Calculated properties

crystal; space group; functional; remark; result
Li2CuTaTe4; P-42m; HSE06; doubtful; hole mass (harmonic mean over directions) 0.910 m_e
francium selenide Fr2Se; Fm-3m, No. 225; GAM; -; "hole mass (harmonic mean over directions) 1.952 m_e; shear modulus (Hill average) 3.24 GPa; Young's modulus (Hill average) 8.85 GPa; elastic constant C11 19.28 GPa; elastic constant C12 6.78 GPa"
ordered Zn0.5Cd0.5SnSb2; I-4, No. 82; HSE06; -; "hole mass (harmonic mean over directions) 0.051 m_e; energy of mixing from ZnSnSb2 and CdSnSb2 in the I-42d structure 4.167 meV/atom"
K3RbNa2Ir2Br12; Cm; r2SCAN; doubtful; hole mass (harmonic mean over directions) 2.556 m_e
MgZn3S2TeSe; Pm; WC; -; "hole mass (harmonic mean over directions) 0.328 m_e; energy of mixing from MgZn3S2Te2 and MgZn3S2Se2 in the Pm structure -11.50 meV/atom"
ordered In0.6Al0.4As0.8Sb0.2; Imm2, No. 44; HLE16; doubtful; hole mass (harmonic mean over directions) 0.118 m_e
CaGe2O9Sn2; C2, No. 5; PBEsol; doubtful; hole mass (harmonic mean over directions) 4.383 m_e
RbCaBrI2; P21/m; PBEsol+D3(BJ); -; hole mass (harmonic mean over directions) 1.832 m_e
barium gallium selenide BaGa2Se4; Cccm, No. 66; TASK; -; hole mass (harmonic mean over directions) 0.766 m_e
lithium niobium oxide Li2NbO3; C2/m, No. 12; r2SCAN+D3(BJ)-ATM; -; hole mass (harmonic mean over directions) 1.936 m_e
InGa4AlAs3N3; P1; r2SCAN; doubtful: the gap is so narrow that the bands may be inverted; hole mass (harmonic mean over directions) 0.538 m_e
strontium telluride SrTe3; P-421m, No. 113; PBEsol; -; "hole mass (harmonic mean over directions) 0.696 m_e; median energy of the optical transitions 2.085 eV"
ordered Hf0.25Ti0.75Se2; P1, No. 1; r2SCAN; -; "hole mass (harmonic mean over directions) 0.305 m_e; energy of mixing from HfSe2 and TiSe2 in the Pca21 structure 8.247 meV/atom"
calcium magnesium molybdenum oxide Ca3MgMo4O16; C2, No. 5; MS2; doubtful; hole mass (harmonic mean over directions) 3.739 m_e
BrClZr; R3m, No. 160; LDA; -; hole mass (harmonic mean over directions) 0.642 m_e
BaAgSbSe3; P21/m; PBEsol; doubtful; hole mass (harmonic mean over directions) 0.862 m_e
ordered Sr0.5Ca0.5Cu2O2; I-4m2, No. 119; PBEsol; -; "hole mass (harmonic mean over directions) 0.617 m_e; energy of mixing from SrCu2O2 and CaCu2O2 in the I41/amd structure 5.977 meV/atom"
LiNbO3-type GeO3Zn; -; LDA; -; hole mass (harmonic mean over directions) 2.516 m_e
ordered SrPbSTe0.75Se0.25; R3m, No. 160; r2SCAN; -; "hole mass (harmonic mean over directions) 0.492 m_e; energy of mixing from SrPbSSe and SrPbSTe in the R3m structure 9.099 meV/atom"
Ba3CdPb2Sr2Te8; C2/m, No. 12; LDA; doubtful; hole mass (harmonic mean over directions) 0.474 m_e
AsB4P2Sb; R3m, No. 160; r2SCAN+D4; -; hole mass (harmonic mean over directions) 0.286 m_e
Cu2CdSiS3Se; Cm; r2SCAN; -; hole mass (harmonic mean over directions) 0.537 m_e
ordered MoS0.5SeTe0.5; Cm, No. 8; r2SCAN+D3(BJ); -; hole mass (harmonic mean over directions) 1.110 m_e
BaGeLi2O4; I-42m, No. 121; PBEsol; doubtful; hole mass (harmonic mean over directions) 1.163 m_e
ordered LaSe0.5S1.5; Pc, No. 7; MS1; doubtful; hole mass (harmonic mean over directions) 0.370 m_e
Al2As5BIn2; Cm, No. 8; PBEsol; -; hole mass (harmonic mean over directions) 0.101 m_e
ordered AlAs0.4Sb0.6; Cm, No. 8; r2SCAN; -; hole mass (harmonic mean over directions) 0.234 m_e
SnPtO4; C2/m; OFR2; -; hole mass (harmonic mean over directions) 2.404 m_e
barium titanium sulfide BaTiS4; C2/c, No. 15; HSE06; doubtful; hole mass (harmonic mean over directions) 1.107 m_e
cubic perovskite CaH3Rb; -; HSEsol; -; "hole mass (harmonic mean over directions) 1.443 m_e; shear modulus (Hill average) 20.86 GPa; Young's modulus (Hill average) 49.61 GPa; elastic constant C11 57.96 GPa; elastic constant C12 10.90 GPa; elastic constant C44 19.25 GPa"
Cl2Sc2SeTe; C2/c, No. 15; r2SCAN+D3(BJ); doubtful; hole mass (harmonic mean over directions) 0.472 m_e
Mg2Ga4SnGeN8; Amm2; SCAN; doubtful; hole mass (harmonic mean over directions) 1.249 m_e